* Tl substituting for Ge or Si at the Si0.5Ge0.5/Si(110) heterointerface, areal density 1.19 × 10¹⁴ cm⁻²: r2SCAN meta-GGA (remark: the alloy is an ordered stand-in) interfacial segregation energy (Si bulk reference) -0.17 eV, segregation energy from bulk Si0.5Ge0.5 0.02 eV, partition energy in Si0.5Ge0.5 relative to Si -0.20 eV
* Pt_Ni at the NiSi(101)/Si(111) interface, areal density 1.95 × 10¹⁴ cm⁻²: HSE06 hybrid DFT (remark: an idealized interface; the same calculation in r2SCAN failed its lab check) segregation energy from bulk NiSi -0.22 eV, ΔSBH for electrons (doped − undoped) -0.04 eV